Calculated properties

α-cristobalite SiO2(101) slab bearing 4.9 single silanols (≡Si-OH) per square nanometer of surface, band of the O-H stretch of weakly hydrogen-bonded OH bonded to Si (one mode per cell) at the reacting site before the step O-SiMe3* + InMe3 → O-InMe2* + SiMe4 (earlier: SiMe3(NMe2) binds at O-H and loses NMe2 as HNMe2), 1.6 nm² supercell | DFT (PBEsol) (remark: not checked against measurements) | IR intensity per cell with the field normal to the surface: 0.6 km/mol